DFT results

Compound  Symmetry  Case  Theory  Remark  γ_surf [J/m²]
sodium hexafluorobismuthate (NaBiF6)  Fm-3m  (001) surface plane, 13.0 Å film  GGA-PBEsol  -  0.08
η-AuSn4  Ccce  (001) surface, 6.6 Å film  GGA-PBE  -  0.40
Nb2O5  Pmmn  (010) surface, 12.9 Å film  MACE-MPA-0+D3(BJ) (machine-learned potential)  -  0.91
AsCoCuSb  P3m1  (11-20) surface plane, 3.8 Å film  MACE-MPA-0 (machine-learned potential)  -  0.58
cubic cadmium fluoride  -  (110) surface plane, 3.8 Å film  r2SCAN+D3(BJ)  -  0.70
Ge2N2O  Cmc21  (010) surface plane, 8.8 Å film  WC  doubtful: it includes the strain energy of another functional's geometry  1.53
Ge2NiTi  Pmn21  (100) surface plane, 7.7 Å film  PW91  doubtful: it includes the strain energy of another functional's geometry  0.99
TaW  Cmmm  (010) surface, 13.7 Å film  EAM (force field)  -  2.26
Na2LiTe3  Cmcm  (100) surface, 7.0 Å film  GGA-PBE  doubtful: it includes the strain energy of another functional's geometry  0.30
GeSi5W3  Fmm2  (010) surface plane, 20.7 Å film  r2SCAN+rVV10  doubtful: it includes the strain energy of another functional's geometry  2.77
AsGaNi2  Pmn21  (100) surface plane, 3.4 Å film  GGA-PBEsol  -  1.32
Al2AsP  R3m  (11-20) surface plane, 5.9 Å film  revPBE  doubtful: it includes the strain energy of another functional's geometry  0.74